First-principles data

B in Si(001) at +1.5% strain under As at Δμ = −0.12 eV / r2SCAN / surface energy σ 0.583 J m⁻² / Δμ at which the surface clears -0.937 eV / average surface stress 1.98 N/m / distance in chemical potential to a phase boundary 0.81 eV / seg. energy 0.217 eV
Ge in Si(001) at +0.2% strain under I at Δμ = −0.45 eV / LDA / surface energy σ 0.628 J m⁻² / Δμ at which the surface clears -1.19 eV / average surface stress -0.0844 N/m / distance in chemical potential to a phase boundary 0.71 eV / seg. energy -0.0333 eV
P-containing Ge(001) in equilibrium with a reservoir of Br at Δμ = −0.05 eV / r2SCAN / surface energy σ 0.260 J m⁻² / Δμ at which the surface clears -0.872 eV / average surface stress -0.142 N/m / distance in chemical potential to a phase boundary 0.78 eV / seg. energy -0.640 eV